[ωB97M-V/C-PCM//B3LYP-D4] wet-etch cleavage of the Ge–O bond of Ge(GeH3)2(OH)–OGeH3 (Ge native-oxide cluster model) by HF(aq), 3 further explicit waters, etchant at 1 mol/L, associative path (remark: this method missed its lab check): Gibbs free energy barrier at 25 °C (largest rise from the reactants or any preceding minimum) = 53.4 kJ mol⁻¹, decadic logarithm of the Eyring–Polanyi rate per bond in s⁻¹ at 25 °C with etchant at 1 mol dm⁻³ = 3.4
[r2SCAN-D4/SMD//B3LYP-D4] Ti-O bond-breaking step in wet etching of TiO2 (modeled by the Ti(OH)3-OTi(OH)3 cluster) by liquid water, no further explicit waters, etchant at 1 mol/L, hydrolysis (remark: this method missed its lab check; the metal has fewer neighbors than in many solids, so may react far more easily than its film; the metal may hold too few waters; ωB97M-V's barriers on metals are below measured ones; forms with a further bridge, which can be much lower, were left out): Gibbs free energy barrier at 25 °C (largest rise from the reactants or any preceding minimum) = 43.5 kJ mol⁻¹, log10 of the per-bond transition state theory rate in s⁻¹ at 25 °C in pure H2O = 5.2
[DLPNO-CCSD(T)/CBS//B3LYP-D4 plus ωB97M-V/SMD solvation] water-induced Si–H scission in the Si model cluster SiH(SiH3)F-H under aqueous conditions, 3 further explicit waters, in pure water, associative path (remark: this method missed its lab check): Gibbs free energy barrier at 25 °C (largest rise from the reactants or any preceding minimum) = 84.2 kJ mol⁻¹, log10 of the per-bond transition state theory rate in s⁻¹ at 25 °C in pure H2O = -2.0
[LC-ωPBE-D3(BJ)/SMD//B3LYP-D4] the aqueous cleavage of the Si-N bond of SiF3-NHSiH3 (a cluster model of silicon nitride) by H3PO4, 1 further explicit water, etchant at 1 mol/L, associative path (remark: this method missed its lab check; ωB97M-V's Si-N barriers are far below those from measured etch rates): Gibbs free energy barrier at 25 °C (largest rise from the reactants or any preceding minimum) = 54.6 kJ mol⁻¹, decadic logarithm of the Eyring–Polanyi rate per bond in s⁻¹ at 25 °C with etchant at 1 mol dm⁻³ = 3.2
[r2SCAN-D4/SMD//B3LYP-D4] wet-etch step in which HF in water breaks the Ge-Se bond of the GeSe cluster model GeH2(OH)-SeGeH3, 3 further explicit waters, etchant at 1 mol/L, associative path (remark: this method missed its lab check): Gibbs free energy barrier at 25 °C (largest rise from the reactants or any preceding minimum) = 60.5 kJ mol⁻¹, decadic logarithm of the Eyring–Polanyi rate per bond in s⁻¹ at 25 °C with etchant at 1 mol dm⁻³ = 2.2
[LC-ωPBE-D3(BJ)/SMD//B3LYP-D4] Sn–N bond cleavage in Sn(OH)3-NHSn(OH)3 (a cluster model of an oxidized tin nitride surface) by HCl in aqueous solution, 3 further explicit waters, etchant at 1 mol/L, its parts already together, a path on which the metal first binds the new group (remark: this method missed its lab check; the metal has fewer neighbors than in many solids, so may react far more easily than its film; the metal may hold too few waters; ωB97M-V's barriers on metals are below measured ones; forms with a further bridge, which can be much lower, were left out): Gibbs free energy barrier at 25 °C (largest rise from the reactants or any preceding minimum) = 72.9 kJ mol⁻¹, log10 of the Eyring rate constant per bond (s⁻¹) at 25 °C and 1 M preassociated etchant = 0.0
[r2SCAN-D4/SMD//B3LYP-D4] Si–Si scission by aqueous N(CH3)4⁺/OH⁻ in SiHF2-SiH3 (Si cluster model), 3 further explicit waters, etchant at 1 mol/L, its parts already together, associative path (remark: this method missed its lab check): Gibbs free energy barrier at 25 °C (largest rise from the reactants or any preceding minimum) = 54.2 kJ mol⁻¹, log10 of the Eyring rate constant per bond (s⁻¹) at 25 °C and 1 M preassociated etchant = 3.3
[ωB97M-V/C-PCM//B3LYP-D4] reaction SiH3-OH + H2O (Si–O cleavage, aq), 3 further explicit waters, in pure water, associative path (remark: this method missed its lab check): Gibbs free energy barrier at 25 °C (largest rise from the reactants or any preceding minimum) = 101.2 kJ mol⁻¹, log10 of the per-bond transition state theory rate in s⁻¹ at 25 °C in pure H2O = -4.9
[LC-ωPBE-D3(BJ)/SMD//B3LYP-D4] oxidation by aqueous H2O2 of the Si–H bond in SiGe modeled as a Si(GeH3)3–H cluster, 3 further explicit waters, etchant at 1 mol/L, an alternative to the lowest path found, one-step oxidation (remark: this method missed its lab check): Gibbs free energy barrier at 25 °C (largest rise from the reactants or any preceding minimum) = 170.9 kJ mol⁻¹
[r2SCAN-D4/SMD//B3LYP-D4] aqueous Si-Br hydrolysis on post-halogen-etch Si (Si(SiH3)3-Br cluster) with H3O⁺ as the acid, 6 further explicit waters, etchant at 1 mol/L, associative path (remark: this method missed its lab check; probably too high, as the hydronium must stay beside the bond): Gibbs free energy barrier at 25 °C (largest rise from the reactants or any preceding minimum) = 36.9 kJ mol⁻¹, decadic logarithm of the Eyring–Polanyi rate per bond in s⁻¹ at 25 °C with etchant at 1 mol dm⁻³ = 6.3
[ωB97M-V/SMD//B3LYP-D4] aqueous-phase oxidation of Cd(OH)(H2O)2-TeH (a model cluster for CdTe) with H2O2 at the Cd-Te bond, 3 further explicit waters, etchant at 1 mol/L, a second alternative to the lowest path found, multistep oxidation (remark: this method missed its lab check; rough, as a constrained structure stands in for a saddle; probably too high, as this functional overestimates saddles with a long O-O bond; the metal has fewer neighbors than in many solids, so may react far more easily than its film; the metal may hold too few waters; ωB97M-V's barriers on metals are below measured ones): Gibbs free energy barrier at 25 °C (largest rise from the reactants or any preceding minimum) = 108.3 kJ mol⁻¹
[LC-ωPBE-D3(BJ)/SMD//B3LYP-D4] the aqueous cleavage of the In-O bond of In(OH)2(H2O)-OSn(OH)3 (a cluster model of an oxide of In, Ga, Zn or Sn, such as IGZO or ITO) by water, 3 further explicit waters, in pure water, hydrolysis (remark: this method missed its lab check; the metal has fewer neighbors than in many solids, so may react far more easily than its film; the metal may hold too few waters; ωB97M-V's barriers on metals are below measured ones; forms with a further bridge, which can be much lower, were left out): Gibbs free energy barrier at 25 °C (largest rise from the reactants or any preceding minimum) = 46.7 kJ mol⁻¹, log10 of the per-bond transition state theory rate in s⁻¹ at 25 °C in pure H2O = 4.6
[r2SCAN-D4/SMD//B3LYP-D4] the aqueous cleavage of the Si-C bond of SiF3-C2H5 (a cluster model of a low-k film, as made or after a plasma) by acid hydrolysis with H3O⁺, 3 further explicit waters, etchant at 1 mol/L, associative path (remark: this method missed its lab check; probably too high, as the hydronium must stay beside the bond): Gibbs free energy barrier at 25 °C (largest rise from the reactants or any preceding minimum) = 161.4 kJ mol⁻¹, decadic logarithm of the Eyring–Polanyi rate per bond in s⁻¹ at 25 °C with etchant at 1 mol dm⁻³ = -15.5
[ωB97M-V/SMD//B3LYP-D4] the aqueous cleavage of the Si-O bond of Si(OH)2F-OSi(OH)3 (a cluster model of SiO2) by H3PO4, 1 further explicit water, etchant at 1 mol/L, an alternative to the lowest path found, associative path (remark: this method missed its lab check): Gibbs free energy barrier at 25 °C (largest rise from the reactants or any preceding minimum) = 53.9 kJ mol⁻¹
[r2SCAN-D4/SMD//B3LYP-D4] the aqueous cleavage of the Ge-Ge bond of Ge(OH)3-GeH3 (a cluster model of germanium) by OH⁻ with N(CH3)4⁺, 3 further explicit waters, etchant at 1 mol/L, its parts already together, associative path (remark: this method missed its lab check; ωB97M-V's barriers for Ge and SiGe are far above those from measured etch rates): Gibbs free energy barrier at 25 °C (largest rise from the reactants or any preceding minimum) = 55.4 kJ mol⁻¹, log10 of the Eyring rate constant per bond (s⁻¹) at 25 °C and 1 M preassociated etchant = 3.1
[LC-ωPBE-D3(BJ)/SMD//B3LYP-D4] Si–C bond-breaking reaction between H2O and the organosilicate low-k model compound Si(OH)3-CH3 in the aqueous phase, 1 further explicit water, in pure water, an alternative to the lowest path found, dissociative path (remark: this method missed its lab check; rough, as a constrained structure stands in for a saddle): Gibbs free energy barrier at 25 °C (largest rise from the reactants or any preceding minimum) = 222.8 kJ mol⁻¹